Computed values

* cyclo[C(CH₂CH₃)(O)CHCCHCH](ads) on Ir(100): rev-vdW-DF2 (remark: this method missed its lab check) reaction energy to form it from the gases CH₄, H₂O and H₂ 5.84 eV
* wurtzite Al₀.₇₅Sc₀.₂₅N with zirconium substituted on 6.25% of cation sites and a compensating cation-vacancy concentration of 2.08% of cation sites, (0001) film, in-plane biaxial strain 0%, a single quasi-random Al₃₂Sc₁₂Zr₃N₄₈ configuration, best (lowest) unconstrained path found for reversing P in 48 f.u.: GGA-PBEsol (remark: not checked against measurements) ferroelectric switching barrier 52.3 meV per formula unit
* CH₂CCHCCH* → CH₂CCHC* + CH* step on the ScSi(010) slab with Sc and Si in its terminating layer (bulk axis order c < a < b): rev-vdW-DF2 (remark: not checked against measurements) reaction energy with each species adsorbed separately 0.46 eV
* β-Si3N4(0001) with 6.0 NH2 and 6.0 NH per nm², reaction N-H* + V(NMe2)4 → N-V(NMe2)3* + HNMe2 (first ligand exchange), 1.50 nm² cell: r2SCAN+rVV10 (remark: this method missed its lab check on barriers) activation energy from the adsorbed state 1.41 eV, transition-state energy relative to the separated reactants 0.76 eV, activation energy of the reverse reaction starting from the adsorbed products 0.20 eV
* Si₃H₈ adsorbed on an IrSi(011) slab (axes b < a < c), Si-terminated and precovered with 8.9 Cl per nm², lateral cell area: 1.57 nm²: rev-vdW-DF2 (remark: this method missed its lab check on clean surfaces; an adsorbed state may be short-lived; it may split as it lands; it binds differently on the clean surface) ΔE_ads relative to the clean surface (positive = weaker adsorption) 0.20 eV
* fluorinated wurtzite ZnO(101̄0) (F coverage 11.9 nm⁻²), surface O atom (bonded to 2 Zn, and to Si of the adsorbate; 1.5 Å below the adsorbate-free surface's top heavy atom) beside reacted SiHCl3 (split into Cl2HSi (on O) and Cl (on Zn)), surface coverage 0.75 nm⁻²: r2SCAN ΔSCF on r2SCAN+rVV10 geometries (remark: its lab check passed, but had no case like this; the surface is metastable, as it has a lower form; other products may be lower) EB(O 1s) (adsorbate-free surface E_vac = 0, calibrated to one experimental line) 538.75 eV, O 1s binding energy shift relative to the substrate peak 1.58 eV, initial-state part of BE(O 1s) − BE(substrate O 1s) 0.76 eV, final-state contribution to the O 1s core-level shift relative to the substrate peak 0.82 eV
* MoSi₂ (C11b), (114)[11̄0] symmetric tilt GB, Si on Mo site, a single antisite in a boundary cell of area 0.81 nm²: RPBE (remark: not checked against measurements) lowest segregation energy, referenced to a substitutional site in bulk MoSi₂ (negative values favour segregation) -2.14 eV
* HZO (HfZrO₄) in Pc, complex formed by titanium on the hafnium site and scandium on the hafnium site, polar orthorhombic phase, Hf and Zr in alternate (001) planes, charge -1, atom: Ti with 7 O at 1.83 to 2.44 Å, part of the defect: PBEsol ΔSCF on r2SCAN geometries (remark: such values missed their lab check, which had only other elements) Ti 2p core-level shift with respect to Ti_Hf in the 0 charge state -0.25 eV
* amorphous SiO₂ slab bearing 4.1 OH per square nanometer of surface, band of the symmetric C-H stretch of CH3 bonded to C (2 modes per cell) at the reacting site before the step O-H* + (O)2Hf(NEtMe)2* → (O)3Hf(NEtMe)* + HNEtMe (earlier: Hf(NEtMe)4 binds at O-H and loses NEtMe as HNEtMe, then the grafted group loses NEtMe as HNEtMe to another O-H), A_cell = 1.5 nm²: r2SCAN+rVV10 (remark: not checked against measurements; one small patch, and a learned potential made the glass) IIR per cell (E ⊥ surface) 15 km/mol
* magnesium oxide (MgO), gold on the magnesium site, charge -1, atom: Mg with 6 O at 1.93 to 2.12 Å, 4.3 Å from the defect: r2SCAN ΔSCF (remark: such values missed their lab check, which had only other elements; the frozen core may make Mg's shifts 10 to 20% too large) ΔEB(Mg 2p) relative to the perfect crystal -0.74 eV, initial-state contribution to the Mg 2p core-level shift relative to the perfect crystal -0.64 eV, core-hole screening component of the magnesium 2p XPS chemical shift vs. the defect-free crystal -0.10 eV
* reaction Ni(tmeda)Cl2* → Ni(tmeda)Cl* + Cl* on Ni/Si-terminated NiSi(111) precovered with 5.2 CH3 per nm², 1.54 nm² cell, tmeda: tetramethylethylenediamine: RPBE//rev-vdW-DF2 (remark: DFT didn't follow the whole path; may be bound too weakly, as this method favours another spin) transition-state energy relative to the gas-phase reactant 2.23 eV
* silicon (100) surface in the 2×1 reconstruction with one fluorine atom at each end of every dimer, etch step (*Si)2SnF2 → the surface without it + SnF2(g) (SnF2 leaving; once the site has reacted with 1 F2; Sn in place of the reacting Si atom), 1.18 nm² slab model: HSE06-D3(BJ)//r2SCAN+rVV10 (remark: not checked against measurements; the product is barely a minimum) reaction energy to the adsorbed final state, before desorption 1.39 eV
* Al2SbAs in P-4m2, Ir on Al's site, an ordered alloy: DD-RSH-CAM dNN(Ir–As) at q = +1 2.40 angstrom, off-centre displacement of the Ir atom at charge +1 0.21 angstrom, dNN(Ir–As) at q = 0 2.40 angstrom, off-centre displacement of the Ir atom at charge 0 0.32 angstrom, dNN(Ir–As) at q = -1 2.42 angstrom, off-centre displacement of the Ir atom at charge -1 0.27 angstrom
* additional germanium atom in the amorphous Ta₃N₅ matrix, charge state +4, averaged over cells: r2SCAN+rVV10 on r2SCAN geometries (remark: not checked against measurements; a learned potential made the glass; a lower path may be missing) energy barrier to migrate 10 Å from the most stable site 4.79 eV
* one additional O atom incorporated in an amorphous Ru₇₀Ta₃₀ matrix, averaged over cells, tunneling neglected: RPBE + harmonic transition-state theory on rescaled r2SCAN geometries and vibrations (remark: not checked against measurements; the glass itself settled at a site, which makes this unsure; a most stable site has a host atom moved to another place, and a lower one may have been missed; for H in metallic glasses such barriers are mostly above the measured ones; a learned potential made the glass; may be off by several orders of magnitude) decadic logarithm of the 25 °C diffusion constant in m²/s -38.0, decadic logarithm of the 100 °C diffusion constant in m²/s -31.8, decadic logarithm of the 400 °C diffusion constant in m²/s -20.6
* gas-phase abstraction Ti(CH3)2Cp2 + O → Ti(CH2)(CH3)Cp2 + OH: transition-state theory with Eckart tunneling on ωB97M-V//ωB97X-D3(BJ) (remark: not checked against measurements) log10 of the fraction of collisions leading to reaction at 100 °C (high-pressure limit) -2.4, log10 of the fraction of collisions leading to reaction at 200 °C (high-pressure limit) -2.6, log10 of the fraction of collisions leading to reaction at 300 °C (high-pressure limit) -2.6, log10 of the fraction of collisions leading to reaction at 400 °C (high-pressure limit) -2.7
* adlayer of atomic Cu on Al/Cu-terminated θ-CuAl2(101), lateral cell area: 1.41 nm²: rev-vdW-DF2 (remark: the surface itself rearranges; lies above a mixture of thinner and denser layers in rev-vdW-DF2) Φ(θ = 4.3 nm⁻²) 4.54 eV, Δq_Bader per adsorbate (mean, negative for electron gain) at 4.3 nm⁻² -1.10 e
* the aqueous cleavage of the Si-Si bond of Si(SiH3)(OH)2-SiH3 (a cluster model of silicon) by OH⁻, 6 further explicit waters, etchant at 1 mol/L, associative path: r2SCAN-D4/SMD//B3LYP-D4 (remark: this method missed its lab check) Gibbs free energy change from the separated reactants to the product complex at 25 °C -133.6 kJ mol⁻¹
* single W adatom at a type-A step edge (square microfacet) of Zr(0001): RPBE (remark: the adatom is metastable, as it's lower once it enters or rearranges the surface; the program warned about an electronic state; the slab's magnetism may be an artefact) energy change on moving from the terrace to the foot of the step -1.381 eV
* zirconium diboride (ZrB₂) in P6/mmm, lanthanum on the zirconium site, chemical-potential range limited by precipitation of the pure elements or by vacancies forming spontaneously, without other compounds as competing phases: r²SCAN (remark: not checked against measurements; may not be converged with the cell's size) solution energy of La under Zr-rich conditions, relative to bulk La 4.29 eV, solution energy of La under B-rich conditions, relative to bulk La 1.09 eV
* monoclinic gallium(III) oxide, potassium on the gallium site, at the Ga site with 4 O neighbors (average distance 1.84 Å), spin moment 4 μB in the +2 charge state and 3 μB in the +1 charge state, with the +1 charge state in a metastable structure: DD-r2SCAN (remark: the same atoms are lower as another defect; the spin is unsure; such values missed their lab check) vertical PL energy, conduction band electron captured by the defect at q = +2 3.10 eV
* antipolar orthorhombic (Pbca) Hf0.5Zr0.5O2 with N on 3.12% of the anion sites and F on 3.12% of the anion sites, zero external stress, random alloy modelled by one Hf₁₆Zr₁₆O₆₀N₂F₂ SQS: r2SCAN+rVV10 (remark: not checked against measurements) energy referenced to the polar Pca21 structure -15.5 meV per formula unit
* Pd2Si in P-62m, free-standing 0.96 nm diameter [2-1-10] nanowire, 33 atoms per repeat, as Pd22Si11: r²SCAN broken-bond fraction of the ideal bulk-truncated structure (bulk bonds ≤ 3.06 Å) 26 %, fraction of undercoordinated atoms in the ideal bulk-cut structure 73 %
* cobalt (Co) in Fm3̄m, H_i-O_i defect pair, 3.56 Å pair in a 108-site cell, first shells of 6 Co for H and 6 Co for O, 1 host atom common to both: PBEsol on rescaled r2SCAN geometries (remark: not checked against measurements) binding energy (positive for attraction) -0.049 eV